{"compound": "C6H4Ag2N2O5", "space_group": "P21/c", "system": "Ag vacancy, site 4e at 0.02 0.11 0.47, in equilibrium with the phases into which the crystal would decompose", "method": "r²SCAN+rVV10 with HSE06 band edges", "remark": "further charges may be stable", "formation energy with the Fermi level at midgap [eV]": 0.60}
{"compound": "tetragonal InCuSiS4", "space_group": "I-4", "system": "Sn_In, under the most favorable growth conditions for the defect", "method": "r²SCAN with HSE06 band edges", "formation energy with the Fermi level at midgap [eV]": 0.66}